First-principles data

[DFT (r2SCAN)] Hf0.5Zr0.5O2:Ce (Pca2₁, Ce on 6.25% of cation sites), (111) thin film, in-plane biaxial strain -3%, one Hf15Zr15Ce2O64 quasirandom supercell, homogeneous ferroelectric switching with the path passing through the tetragonal polymorph (remark: not checked against measurements): ΔEsw (switching barrier) = 34.3 meV per formula unit, reaction energy of polarization switching, E_final − E_initial, without dopant rearrangement = 12.7 meV per formula unit, Ps = ΔP/2 along the c axis = 54.8 μC/cm²
[CCSD(T)//ωB97X-D3(BJ)] splitting of a free GeFI molecule into neutral GeI and F fragments (remark: not checked against measurements): BDE at 0 K = 5.26 eV
[r2SCAN ΔSCF] amorphous In-Ga-Zn-O (In:Ga:Zn = 2:1:3), In atom (neighbours O at 2.05, 2.10, 2.17, 2.18 and 2.20 Å; nearest metal Zn at 3.00 Å; 3.73 Å from the defect) at interstitial H (charge +1; as a hydroxyl; nearest metals Zn at 2.3 Å, Zn at 2.3 Å, Zn at 2.7 Å, Zn at 2.7 Å and Ga at 2.8 Å) (remark: not checked against measurements; a learned potential made the glass; without the cell's charged background, about 0.2 eV higher per unit of positive charge): In 3d core-level binding energy shift relative to the In average in the defect-free film = -0.01 eV
[DFT (r2SCAN)] N interstitial at the coincidence-site-lattice interface between Al3Sc(111) and Ta-terminated TaN(0001) with the WC structure, most stable interstitial site, one solute atom per 0.87 nm², matched at 1:4 surface cells, rotated by 0°, TaN strained by -1.6% and -1.6% (remark: not checked against measurements; an idealized interface, with no sites tried inside the TaN): E_seg relative to a bulk Al3Sc interstitial site (negative = bound) = -0.40 eV